First-principles data

## BiPb2RbSe4 in Pmm2
r2SCAN+rVV10 results
computed band gap: 0.42 eV

## BeAg24Sr7F48 in P1
r2SCAN results
computed band gap: 0.15 eV

## LuAuO2 in P63/mmc
DD-r2SCANH with spin-orbit coupling results
computed band gap: 3.79 eV

## PtAg3 in Pm-3m
r2SCAN results
computed band gap: 0.00 eV

## BaGeN2 in I-42d
HSE06+D3 results
computed band gap: 3.72 eV

## DyNaO2 in R-3m
HSE06 results
remark: 4f levels left out
computed band gap: 5.96 eV

## chalcopyrite ZnGeP2 in I-42d, start: r²SCAN
GW (G0W0@r2SCAN) results
computed band gap: 2.00 eV
experiment: band gap 2.2 eV (chalcopyrite, 298 K)

## Cs10Ge4Te3 in P-42m, start: r²SCAN
GW (G0W0@r2SCAN) results
computed band gap: 2.16 eV